Calculated properties

At the RPBE level, a (101̄0)-oriented surface of Sc₅MgGa₃ (P6₃/mcm) (remark: on the Sc2Ga side of (10−10), next to Sc) shows a dissociation barrier of adsorbed H₂O (RPBE) of 0.22 eV, a RPBE transition-state energy for H₂O dissociation of -0.444 eV and a RPBE energy of H₂O fragments coadsorbed on neighboring sites of -2.42 eV.